DFT results

Q: What does DFT-r2SCAN give for Nb$_{12}$IrGa$_3$ in No. 47?
A: The average volume per atom is 17 Å³/atom.

Q: What does r2SCAN+U give for K$_2$YPuO$_6$ in No. 225?
A: The potassium electric field gradient (V$_{zz}$) is 0.00 ×10²¹ V/m², the yttrium electric field gradient (V$_{zz}$) is -0.005 ×10²¹ V/m², the quadrupole asymmetry parameter for yttrium is 0.00, the plutonium electric field gradient (V$_{zz}$) is 0.00 ×10²¹ V/m², the oxygen electric field gradient (V$_{zz}$) is 4.85 ×10²¹ V/m² and the quadrupole asymmetry parameter for oxygen is 0.00.

Q: What does DFT-HSE06 give for Ra$_2$YReO$_6$ in No. 225?
A: The calculated minimum direct energy gap is 0.78 eV.

Task: estimate the DFT-r2SCAN result for Ba$_2$PdPt$_3$Sb$_4$ in No. 115.
Answer: ΔH$_f$ -0.9 eV/atom

Q: What does r2SCAN+rVV10 give for Sn$_3$BrCl$_5$ in No. 12?
A: The average QTAIM charge of Sn is 1.34 e, the average QTAIM charge of Br is -0.60 e and the average QTAIM charge of Cl is -0.68 e.

Q: What does r2SCAN+rVV10 give for C$_{24}$H$_{26}$N$_4$O$_4$ in No. 2?
A: The electron occupation of the 2p subshell per nitrogen atom is 3.3 and the centroid of the occupied N 2p PDOS (E$_{VBM}$ = 0) is -3.96 eV.

Task: estimate the r2SCAN+U shifted to the HSE06 gap result for Rb$_4$Fe$_3$F$_{12}$ in No. 12.
Answer: refractive index at 589 nm normal to the ab plane 1.55, refractive index at 589 nm for light polarized along b 1.57 and n (E ∥ a, λ = 589 nm) 1.57

Task: estimate the DFT-r2SCAN result for MgGaAlGe in No. 160.
Answer: abs. cross section per particle volume (small sphere in water, 400–700 nm) 9.8 μm²/μm³ and abs. cross section per particle volume (small sphere in water, 700–1350 nm) 6.0 μm²/μm³